Simulation summary

Compound	System	Method	Remark	Cation interlayer relaxation Δd_1,2 vs. bulk (counted from the surface inward, top and bottom averaged) [%]	Cation interlayer relaxation Δd_2,3 vs. bulk (counted from the surface inward, top and bottom averaged) [%]	Cation interlayer relaxation Δd_3,4 vs. bulk (counted from the surface inward, top and bottom averaged) [%]
a free-standing (100) film of 6 cation layers cut from polar orthorhombic (Pca21) HfO2	polar axis c, with 1 × (3 O replaced by 2 N) on each face per 25 Å² cell	r²SCAN+rVV10	not checked against measurements	-7.0	-0.8	-0.1
unsupported (010) nanosheet comprising 6 cationic layers of orthorhombic Pca21-Hf0.5Zr0.5O2	polar c axis, alternating Hf/Zr planes, 1 × (O → 2 F) per 27 Å² surface cell on each side	r²SCAN+rVV10	not checked against measurements	-0.6	0.2	-0.5
a free-standing (010) film of 6 cation layers cut from polar orthorhombic (Pca21) ZrO2	polar axis c, with 2 NH3 taken up on each face per 27 Å² cell	r²SCAN+rVV10	not checked against measurements	-0.9	0.2	-0.2